Calculations on ScBiFe2O6 (R3) with PBE (remark: doubtful) yield a mean electron mass of 4.20 electron masses.